{"formula": "InAs (indium monoarsenide)", "case": "H_i defect", "xc": "r²SCAN+rVV10, against HSE06's band edges", "formation energy of H_i⁺ at the VBM [eV]": 1.21}
{"formula": "Ti2NiAl3", "sg": "P4/mmm, no. 123", "xc": "r²SCAN", "shear modulus μ [GPa]": 86, "E-modulus [GPa]": 213}
{"formula": "Gd2Ni2In", "sg": "Cmmm, no. 65", "xc": "r²SCAN", "bulk modulus B [GPa]": 81}
{"formula": "cubic caesium tin bromide", "sg": "Pm-3m, no. 221", "xc": "r²SCAN+rVV10", "volume per atom [Å³/atom]": 38}
{"formula": "Ni3Se8 (01-12) surface", "sg": "R-3, no. 148", "xc": "r²SCAN+rVV10", "γ_surf [J/m2]": 0.6}
{"formula": "K2NiF4-type dipotassium tetrafluorozincate (0 0 1) surface", "xc": "r²SCAN+rVV10", "valence band maximum below the vacuum level [eV]": 5.5}
{"formula": "Ta4FeCu", "sg": "P4/mcc, no. 124", "xc": "r²SCAN", "maximum atomic magnetic moment μ_max [μB]": 1.56, "net magnetization [T]": 0.00, "absolute value of the spin polarization at E_F [%]": 0.00, "energy of the lowest non-ferromagnetic order relative to the ferromagnetic state [meV per magnetic atom]": -9}
{"formula": "ZrVC2", "sg": "R-3m, no. 166", "xc": "r²SCAN", "volume per atom [Å³/atom]": 11}
{"formula": "Ba24Mn7GeO40", "sg": "I-4m2, no. 119", "xc": "r²SCAN+U", "maximum atomic magnetic moment μ_max [μB]": 2.36, "net magnetization [T]": 0.03, "energy of the lowest non-ferromagnetic order relative to the ferromagnetic state [meV per magnetic atom]": -3}
{"formula": "FeCo3Al2", "sg": "P-3m1, no. 164", "xc": "r²SCAN", "shear modulus μ [GPa]": 118, "E-modulus [GPa]": 294}
{"formula": "TaZn2Ga", "sg": "P4/mmm, no. 123", "xc": "derived from r²SCAN, and from the RPA on the lowest face (on RPBE's orbitals, with r²SCAN's relaxation)", "product of shear modulus and interatomic spacing divided by the surface energy in the random phase approximation": 12.2}
{"formula": "CuAl5Se8", "sg": "F-43m, no. 216", "xc": "r²SCAN", "total magnetic moment per atom [μB/atom]": 0.0}
{"formula": "Sc3ZrO", "sg": "Cm", "xc": "r²SCAN+rVV10", "particle elongation (Gibbs–Wulff construction)": 1.05, "equilibrium crystal shape (ECS) flatness": 1.01, "Wulff-averaged surface energy [J/m2]": 1.565, "formation energy E_f of 5 nm NPs [eV atom⁻¹]": -1.046, "sphericity of the Wulff shape": 0.94}
{"formula": "Cu3Si (tricopper silicide)", "sg": "P63/mmc, no. 194", "case": "(21-30) slab", "xc": "r²SCAN", "γ_surf [J/m2]": 1.3}
{"formula": "HfCoCu (1 3 0) surface", "sg": "Cmcm, no. 63", "xc": "r²SCAN", "energy of hydrogen adsorption with the regularized-restored SCAN (r²SCAN) functional [eV]": -0.864}
{"formula": "Na2Ti3O7 (disodium trititanate)", "sg": "P21/m, no. 11", "xc": "HSE06", "theoretical min. direct gap [eV]": 4.84, "observed": "optical gap = 3.7 eV (pristine, undoped, UV-vis diffuse reflectance)"}